Simulation summary

Crystal; Symmetry; System; Functional; Remark; Result
ZrTa4C5; C2/m; (100) surface plane, 4.6 Å thick layer; PET-MAD-S 1.6 (machine-learned potential); -; surface energy 3.9 J/m²
Sc6AlGa3N10; Amm2; -; mBJ; -; hole mass (harmonic mean over directions) 0.408 m_e
MgLiSn; F-43m; (110) surface plane, 6.7 Å thick layer; PBEsol; -; surface energy 0.6 J/m²
SrPtZnGa; R3m; -; PBEsol; -; elastic Debye temperature 224.6 K
Mg3La3Tl2Ga; P-6; -; LAK; doubtful: it includes the strain energy of another functional's geometry; energy of formation -0.4 eV per atom
FeB-type TiSi; Pnma; (001) surface plane, 9.9 Å thick layer; PBEsol; -; "mean distance to the nearest neighbour 2.449 Å; distance between the film's outermost nuclei 9.121 Å; shortest distance between two atoms 2.367 Å"
TiMoN2; P-6; Nb-on-Mo substitution (NbMo) (site 1 of 3), 11.1% Nb doping; LDA; -; density of states within about 0.4 eV of the Fermi level 0.210 states/eV per atom
MoSSe; Pm; two-dimensional structure, number of layers: 1; LDA; doubtful; electron affinity 4.4 eV